Simulation summary

MgCdHg2S4 in P-4m2, no. 115 by LAK (remark: doubtful: it includes the strain energy of another functional's geometry) -> energy of mixing from MgCd3S4 and MgHg3S4 in the P-4m2 structure 1.583 meV/atom